Simulation summary

Cd5 O1 S4 (space group I$\bar{4}$m2) by r2SCAN+D3(BJ) -> ΔE$_f$ -0.9 eV atom⁻¹
C1 Rh1 Ta2 (space group R$\bar{3}$m), tantalum-site molybdenum (MoTa), 1 in 14 by DFT (LDA) -> DOS within ~0.4 eV of E$_F$ 0.572 states/eV per atom
beta-Y$_2$Si$_2$O$_7$, yttrium-site tungsten (WY), 1 in 6 by PBEsol+SOC -> net μ$_{spin}$ per cell 2.958 μ_B, maximum atom-resolved spin moment 2.169 μ_B, maximum absolute local orbital moment 0.249 μ_B
Cu2CdSnTe4 (space group I-42m), Na substituting for Cu, 1 in 8 by DFT-HSE06 -> calculated energy separation between the highest filled and lowest empty states 0.723 eV